DFT results

mBEEF run on MgSiPAs, (010) film, about 8 Å thick ({110} on the underlying tetragonal axes), with Bi for the outermost As finished: electron affinity (EA) = 4.1 eV
rev-vdW-DF2 run on ordered HfS1.5Te0.5 (C2/m, monoclinic), freestanding sheet, layer number N = 1 (remark: doubtful) finished: electron affinity (EA) = 5.2 eV
r2SCAN run on Pb3Sn3S2Se4 (P-3m1, trigonal), (10-10)-oriented surface, 3.6 Å thick film finished: electron affinity (EA) = 3.8 eV
HSE06@PBE run on WMoSSe3 (Pm), sheet, 2 layers (remark: doubtful) finished: electron affinity (EA) = 4.0 eV
HISS run on CuNiSbS3 (P212121), (001) surface, 12.1 Å film finished: electron affinity (EA) = 3.9 eV
vdW-DF-C09 run on Sr2P2O7 (C2/m), (110) surface, 17.0 Å film finished: electron affinity (EA) = 0.6 eV
PBEsol run on CsYbS2 (cesium ytterbium sulfide) (R-3m, rhombohedral), (11-20)-oriented surface, 5.9 Å thick film (remark: 4f levels left out) finished: electron affinity (EA) = 2.1 eV
HISS+SOC run on SrTiN2, (100) film, about 10 Å thick, with Zr for the outermost Ti finished: electron affinity (EA) = 1.1 eV